[r2SCAN] cubic perovskite CsCdBr3 (space group Pm-3m): longitudinal speed of sound in a polycrystal = 3.209 km/s, transverse speed of sound in a polycrystal = 1.740 km/s, elastic Debye temperature = 178.3 K
[WC] MgTiO3, N dopant on an O site (N_O) in a sheet, 1-in-18 replacement (remark: doubtful): electron affinity = 3.79 eV
[PBE] CuIn2Al3O8 (space group P1), Hg dopant on an In site (Hg_In) (site 2 of 2), 1-in-4 replacement: substitution energy = 2.65 eV
[revPBE] IrSn2 (space group Fm-3m), Pt dopant on an Ir site (Pt_Ir), with 12.5% platinum (remark: doubtful): density of states within about 0.4 eV of the Fermi level = 0.425 states/eV per atom
[PBEsol] Bi-I, (11-20) facet, 13.7 Å thick layer: density of states within about 0.2 eV of the Fermi level = 0.323 states/eV per atom
[rVV10] alpha-SnO (space group P4/nmm), Ga dopant on a Sn site (Ga_Sn), 1-in-16 replacement: substitution energy = 0.65 eV
[MACE-MPA-0 (machine-learned potential)] MgCd3Zn4O8 (space group Cm): shear modulus (Hill average) = 29.52 GPa, Young's modulus (Hill average) = 81.06 GPa
[optB88-vdW] ordered W0.5Mo0.5C (space group P-3m1), In dopant on a Mo site (In_Mo), with 11.1% indium: density of states within about 0.4 eV of the Fermi level = 0.332 states/eV per atom
[LDA] ordered Al0.25Ga0.75As (space group Cm): theoretical band gap = 0.65 eV [experiment: Al0.25Ga0.75As (alloy, F-43m): band gap = 1.81 eV (film, 300 K, direct, reflectivity)]
[LDA (VWN)] TaNbTc2 (space group Fm-3m), (110) surface, 9.0 Å film: theoretical band gap = 0.00 eV
[HSEsol] zinc-blende CuCl (space group F-43m), (110) surface, 17.3 Å film (remark: doubtful: the cells may differ in a second way, such as a distortion that only some of them made, so their differences needn't come from the stated change): theoretical band gap = 3.01 eV [experiment: bulk CuCl (F-43m): band gap = 3.4 eV]
[r2SCAN] Fe3CoNi2 (space group C2/m), (010) facet, 3.6 Å thick layer: density of states within about 0.2 eV of the Fermi level = 1.007 states/eV per atom, spin polarisation near the Fermi level = -73.93 %, largest spin moment on one atom = 3.167 μB